First-principles data

TaCs2OBrCl4 in I4mm was studied in hybrid DFT (HSE06) (remark: doubtful: it includes the strain energy of another functional's geometry), where its enthalpy of mixing ΔH_mix from the I4mm end members Cs2TaOCl5 and Cs2TaOBr5 equals -3.836 meV per atom.